Compound  Symmetry  Case  Method  Remark  Result
Ti3Se4  P63/m  -  LDA  -  D(E) averaged from about 0.4 eV below to about 0.4 eV above EF 0.562 states/eV per atom
TiSiC2  Pmc21  -  PET-MAD-S 1.6 (machine-learned potential)  -  cell volume per atom 11 Å³/atom
NiSn4  P3121  -  BEEF-vdW  -  cell volume per atom 24 Å³/atom
Al3GaBAs5  R3m  R3m configuration, 21% heteroatomic pairs  PBEsol  -  E_form -0.2 eV/atom
nine-layer rhombohedral RuBaO3  -  uniaxial strain ε = +1.5% along [1-100]  LDA  -  D(E) averaged from about 0.4 eV below to about 0.4 eV above EF 0.608 states/eV per atom
NiOF3  C2/m  -  HSE06  -  calculated band gap Eg 0.4 eV
Pt2Ni  Immm  spins ferromagnetic  PBEsol  -  cell volume per atom 14 Å³/atom
y-Y2Si2O7  -  +2% (001) biaxial strain  HSE06  -  calculated band gap Eg 7.0 eV
Be2Zn3Se3Te2  R3m  at 1 GPa  GW (G0W0@r2SCAN)  -  calculated lowest direct band-gap energy E_dir 2.260 eV
AlCd2AgSe4  Cm  uniaxial strain ε = +1.5% along [100]  PBEsol  -  elastic strain energy 0.722 meV/atom; uniaxial stress (+ tensile, − compressive) 0.633 GPa
TiLi2Ag2S4  I-42m  uniaxial strain ∥ [001]: +2%, transverse dimensions constant  LDA  -  calculated lowest direct band-gap energy E_dir 2.114 eV
Ge4SnS3Se2  I4/mmm  under 1 GPa pressure  LDA  -  cell volume per atom 20 Å³/atom
In2O3  C2/m  under 4 GPa pressure  PBEsol  -  orientationally averaged effective hole mass (harmonic average) 1.175 m0
alpha-O  C2/m  uniaxial strain ε = +2% along [010]  rVV10  doubtful: two programs disagree under rVV10  cell volume per atom 17 Å³/atom
Pt3YGe  P4mm  -  MACE-MPA-0 (machine-learned potential)  -  cell volume per atom 19 Å³/atom
Al3NiNb2  P63/mmc  -2.4% (10-10) biaxial strain  MACE-MPA-0 (machine-learned potential)  -  elastic strain energy 19.70 meV/atom; mean in-plane stress σ∥ (positive = tensile) -9.184 GPa